Calculated properties

r2SCAN+SOC gives a neutral tantalum-on-molybdenum antisite (TaMo) (site 2 of 5) in TaWMo₁₄ (P4/mmm, no. 123) (relative to the pure elements, supercell of 32 atoms) (remark: doubtful: it includes the strain energy of another functional's geometry) an E_f of -0.59 eV.

r2SCAN meta-GGA predicts that a selenium-on-chlorine substitution (SeCl) in CsYSnCl₆ (P312, no. 149) (doped with 16.7% selenium) has a total magnetic moment per cell of 1 μB and a largest single-site spin moment (m_max) of 0.255 μB.